LDA gives alpha-PbO2-type CaCl2 a relative energy vs. the Pnnm polymorph of -2.47 meV/atom.